{"formula": "Ti₄N₄Cl₃Br", "sg": "Fmm2", "case": "2D form, 1-layer slab", "xc": "r2SCAN+D3(BJ)", "formation energy [eV per atom]": -1.78}
{"formula": "In₂Ga₄PSb₃As₂", "sg": "Pm", "xc": "SevenNet-l3i5 (machine-learned potential)", "formation energy [eV per atom]": -0.21}
{"formula": "InTe", "sg": "Fm-3m", "xc": "SevenNet-0 (machine-learned potential)", "formation energy [eV per atom]": -0.31, "expt.": "InTe (I4/mcm): formation enthalpy -17.2 kcal/mol (298 K)"}
{"formula": "NaLiTa₂O₆", "sg": "R3", "xc": "PBEsol", "remark": "doubtful: it includes the strain energy of another functional's geometry", "formation energy [eV per atom]": -2.69}
{"formula": "RhCo", "sg": "R3̄m", "xc": "PBEsol", "remark": "doubtful: it includes the strain energy of another functional's geometry", "formation energy [eV per atom]": 0.12}
{"formula": "AuAlTe₂", "sg": "P3m1", "xc": "PET-OMat-S (machine-learned potential)", "formation energy [eV per atom]": -0.22}
{"formula": "Si₂CGe", "sg": "R3m", "xc": "PBEsol", "formation energy [eV per atom]": 0.39}
{"formula": "MgSiO₃", "sg": "C2/m", "xc": "PBE+D3(BJ)", "remark": "doubtful: it includes the strain energy of another functional's geometry", "formation energy [eV per atom]": -2.70, "expt.": "MgSiO3 (enstatite, Pbca): formation enthalpy -1549 kJ/mol (298 K)"}
{"formula": "TiCuAl4", "sg": "Amm2", "xc": "SevenNet-l3i5 (machine-learned potential)", "formation energy [eV per atom]": -0.28}
{"formula": "Y₃Ag₂AuMg₃", "sg": "Amm2", "xc": "r2SCAN", "formation energy [eV per atom]": -0.24}
{"formula": "SnGeSb4Te4S4", "sg": "Cm", "xc": "rev-vdW-DF2", "formation energy [eV per atom]": -0.23}
{"formula": "BiSb₃S₃Te₃", "sg": "Cm", "xc": "SevenNet-0+D3(BJ) (machine-learned potential)", "formation energy [eV per atom]": -0.26}